monoclinic Pt3Si, bismuth-for-silicon substitution, 1/8 substitution
functional: PET-OMAD-S (machine-learned potential)
substitution energy: 3.06 eV

AlBN2 (P-4m2), neutral boron-site vacancy, 32 atoms per supercell
functional: r2SCAN
remark: doubtful: the cell, or its vacuum, may be too small for this result
mean outward shift of the defect site's first shell of neighbours: 0.418 Å
largest shift of a host atom: 0.644 Å

Ca2Pt4GaSn3 (P-4m2), neutral calcium-site vacancy, 30 atoms per supercell
functional: r2SCAN
density of states within about 0.4 eV of the Fermi level: 0.489 states/eV per atom

LaBiO2Te (I4mm)
functional: r2SCAN+D4
energy of formation: -2.16 eV/atom

Fe4Pt3Ni (P4/mmm), (110) facet, d_slab = 3.8 Å
functional: SOGGA
work function: 4.95 eV

TaO2F (tantalum dioxide fluoride) (Ima2), tungsten-for-tantalum substitution, 1/8 substitution
functional: r2SCAN
remark: doubtful: the moment doesn't fit the electron count, so bands are partly filled on this k-mesh
net spin moment of the cell: 0.788 μB
largest spin moment on one atom: 0.456 μB

ErMnO3 (Pnma), (100) surface, 8.2 Å film
functional: PBEsol
remark: doubtful
mean distance to the nearest neighbour: 1.953 Å
distance between the film's outermost nuclei: 7.237 Å
shortest distance between two atoms: 1.816 Å

SrZn2InGa (I4mm), (100) surface, 4.4 Å film
functional: BEEF-vdW
calculated band gap: 0.00 eV

Zn3CoTe4O12 (P-1)
functional: r2SCAN
energy of formation: -1.22 eV/atom

VW8Mo4 (R-3m), (0001) surface, 11.7 Å film
functional: r2SCAN
density of states within about 0.2 eV of the Fermi level: 0.661 states/eV per atom

LiNbO3-type zinc metagermanate (R3c), boron-for-germanium substitution, 1/8 substitution
functional: LDA
net spin moment of the cell: 0.991 μB
largest spin moment on one atom: 0.141 μB

face-centered cubic metallic rhodium, (001) facet, d_slab = 17.0 Å
functional: LDA
remark: doubtful: it includes the strain energy of another functional's geometry
surface energy: 3.02 J/m2

YSc6InN8 (R3m), neutral Sc vacancy (site 5 of 6), 48-atom cell, from the pure elements
functional: PBEsol
remark: doubtful
defect formation energy: 9.61 eV

MgIrZn (I4mm)
functional: PBEsol
energy of formation: -0.25 eV/atom

Ba2ScHfO6 (Fm-3m), neutral oxygen-site vacancy, 30 atoms per supercell
functional: PBEsol
density of states within about 0.4 eV of the Fermi level: 0.485 states/eV per atom

Li6NCl3 (P-3m1), (11-20) facet, d_slab = 7.2 Å
functional: HSE12
ionization energy: 4.33 eV

Y4IrIn (F-43m), palladium-for-iridium substitution, 1/4 substitution
functional: HSE06
density of states within about 0.4 eV of the Fermi level: 0.631 states/eV per atom

MgCrO3 (R-3)
functional: MACE-MPA-0 (machine-learned potential)
elastic constant C44: 58.91 GPa
Poisson's ratio (Hill average): 0.330
longitudinal speed of sound in a polycrystal: 7.747 km/s
transverse speed of sound in a polycrystal: 3.902 km/s
elastic Debye temperature: 600.2 K

alpha-SnF2 (C2/c)
functional: TASK
calculated widest gap near the Fermi level: 4.888 eV
calculated gap between filled and empty levels: 4.888 eV

VSe5 (Cmcm)
functional: rVV10
lowest optical phonon at the zone centre (negative if imaginary): 25.08 cm⁻¹

CrMnRuAs (F-43m), (110) facet, d_slab = 8.3 Å
functional: r2SCAN
net moment: 2.00 μB/atom

ScInZnSe3 (P21/m), (010) facet, d_slab = 7.8 Å
functional: HSE06
ionization energy: 5.20 eV

NaLuSe2 (R-3m), (11-20) facet, d_slab = 4.0 Å
functional: r2SCAN+SOC
ionization energy: 5.84 eV

Co2Pt, film, in (001) orientation,, approximately 11 Å thick, with Ni on the outermost Co sites
functional: PBEsol
density of states within about 0.2 eV of the Fermi level: 1.196 states/eV per atom
spin polarisation near the Fermi level: -64.67 %
largest spin moment on one atom: 1.866 μB

Rb2RuCl4Br2 (I4/mmm)
functional: rMS-RPBEl
volume: 35.6 Å³/atom

TaMo3Se7Te (P1), As substituting for Se (site 1 of 7), 1 in 14
functional: rVV10
density of states within about 0.4 eV of the Fermi level: 0.523 states/eV per atom

Sc2ZrS3 (P63/mmc), neutral S vacancy (next to 3 Sc and 3 Zr), 36-atom cell, from the pure elements
functional: PBEsol
defect formation energy: 3.57 eV

Co3NiAl3 (R3m)
functional: PBEsol
density of states within about 0.4 eV of the Fermi level: 1.009 states/eV per atom
spin polarisation near the Fermi level: -37.53 %
largest spin moment on one atom: 1.292 μB

Cu2CoBr4 (I-42m)
functional: HSE06
volume: 26.6 Å³/atom

SrCo2Ga2 (P4/nmm), (100) surface, 6.2 Å film
functional: PBEsol+DMFT
largest lasting moment of a d shell in the paramagnet: 0.633 μB
largest instantaneous moment of a d shell: 1.502 μB
mass enhancement of the quasiparticles: 1.705

La2CoRhO6 (R-3), (11-20) surface, 5.6 Å film
functional: HSE06
calculated band gap: 1.60 eV

PtBr2I2 (C2/m)
functional: r2SCAN0
calculated widest gap near the Fermi level: 1.658 eV
calculated gap between filled and empty levels: 1.658 eV